First-principles data

crystal & system & method & remark & ²⁵Mg isotropic hyperfine coupling constant [MHz] & anisotropic ²⁵Mg hyperfine coupling constant b (A∥ = a + 2b) [MHz] \\
\hline
MgO & gallium–nitrogen complex ($\mathrm{Ga_{Mg}}$–$\mathrm{N_{O}}$), charge +1, spin 1/2, about C2v symmetry, nucleus: Mg with 5 O at 2.08 to 2.11 Å and 1 N at 2.22 Å, 2.22 Å from the atom with the most spin & PBEsol on HSE06 geometries & the isotropic part lacks core polarization & 1.88 & -0.17 \\